DFT results

Crystal	System	Method	Remark	Lower bound on the base-10 logarithm of the uptake rate on Ru(0001) relative to SiO₂ at 350 °C	Upper estimate of log10 of the uptake rate on Ru(0001) relative to SiO₂ at 350 °C
bare Ru(0001) surface relative to amorphous SiO₂ with 4.1 OH nm⁻²	initial uptake of RuO4 after the inhibitor butyl(dimethylamino)dimethylsilane (100 Pa; a layer with a one-molecule gap in each cell wherever it stays), precursor at 10 Pa	transition-state theory on rev-vdW-DF2//r2SCAN+rVV10 (no better than guessing on published processes)	this method missed its lab check on sticking probabilities; first steps on ideal surfaces, not a film's selectivity; one patch of a glass that a learned potential made; the limits are for a further step that takes 1 s or no time; the slab has a lower form; this approach missed its lab check on selectivity; uptake on Ru(0001) may be too high; uptake on SiO2 may be too high	8.5	10.5